DFT results

formula & symmetry & case & theory & zero phonon line (hole capture at charge -1) [eV] & relaxation energy (hole capture at charge -1) [eV] & mean phonon energy (hole capture at charge -1) [meV] & lower bound on the Huang Rhys factor (hole capture at charge -1) & classical barrier to nonradiative capture (hole capture at charge -1) [eV] & emission peak if radiative (hole capture at charge -1) [eV] \\
\hline
BaGeO$_{3}$ & P2$_{1}$2$_{1}$2$_{1}$, #19 & F$_{\mathrm{O}}$, 4a (0.24, 0.1, 0.59) & r²SCAN with HSE06 band edges & 3.27 & 1.52 & 45 & 33.5 & 0.51 & 1.76 \\